Computed values

At the r²SCAN level, monoclinic ZrTi2NbSi8 (space group Pm) (+1% uniaxial strain parallel to [100]) shows a longest Nb–X distance (X = first-shell neighbor) of 2.920 Å and a mean transverse strain ε_trans of -0.282 %.
At the r²SCAN level, TiW2NbC4 (space group Pmm2) shows a longest Nb–X distance (X = first-shell neighbor) of 2.272 Å.
According to r²SCAN, Ta5NbV2C8 (space group P2/m) (+1.5% uniaxial strain along [100]) has a longest Nb–X distance (X = first-shell neighbor) of 2.228 Å and a mean transverse strain ε_trans of -0.315 %.
According to PBE, monoclinic NbTi3O8 (space group C2/m) (-2.4% uniaxial strain parallel to [100]) has a longest Nb–X distance (X = first-shell neighbor) of 2.017 Å and a mean transverse strain ε_trans of 0.861 %.
At the PBE level, orthorhombic Ti2NbVO8 (space group Pmmm) (-1.5% isotropic strain within the (001) plane) shows a longest Nb–X distance (X = first-shell neighbor) of 2.000 Å and a relative change in the (001) interplanar spacing of 0.626 %.
At the PBEsol level, orthorhombic ordered Ta0.25Nb0.75N (space group Imm2) (-1.2% isotropic strain within the (001) plane) shows a longest Nb–X distance (X = first-shell neighbor) of 2.199 Å and a relative change in the (001) interplanar spacing of 0.765 %.
At the PBE level, orthorhombic NbMoV2O8 (space group Pmmm) (-1.6% isotropic strain within the (001) plane) shows a longest Nb–X distance (X = first-shell neighbor) of 1.980 Å and a relative change in the (001) interplanar spacing of 0.679 %.
According to r²SCAN, orthorhombic Nb2MoSi6 (space group C222) has a longest Nb–X distance (X = first-shell neighbor) of 2.792 Å.
According to PBE, monoclinic ordered Ta0.5Nb0.5P (space group Cm) (under 12 GPa) has a longest Nb–X distance (X = first-shell neighbor) of 2.500 Å and a (V − V0)/V0 of -5.330 %.
According to PBE, orthorhombic HfTa2NbN4 (space group Cmmm) (under 6 GPa) has a longest Nb–X distance (X = first-shell neighbor) of 2.226 Å and a (V − V0)/V0 of -1.856 %.
At the PBE level, orthorhombic Nb2O5 (space group Pbam) (-0.75% isotropic strain within the (010) plane) shows a longest Nb–X distance (X = first-shell neighbor) of 2.108 Å.
According to PBE, Nb2AsP (space group Cm) (-2% uniaxial strain along [100]) has a longest Nb–X distance (X = first-shell neighbor) of 2.646 Å and a mean transverse strain ε_trans of 0.555 %.